Within GGA-PBEsol, a molybdenum dopant on a vanadium site in C3NbTaV (space group #156) (on 1 of 4 sublattice sites) is found to have a density of states within about 0.4 eV of the Fermi energy of 0.393 states/eV per atom.
Within GGA-PBE, a sheet of S6Ta2W is found to have a density of states within about 0.4 eV of the Fermi energy of 0.498 states/eV per atom.
Within GGA-PBE, a cadmium dopant on a lithium site in Ag2Li (space group #164) (on 1 of 9 sublattice sites) is found to have a density of states within about 0.4 eV of the Fermi energy of 0.270 states/eV per atom.
A tin dopant on a gallium site in AlGa (space group #166) (on 1 of 16 sublattice sites) was studied in optB88-vdW (remark: doubtful), where its density of states within about 0.4 eV of the Fermi energy equals 0.390 states/eV per atom.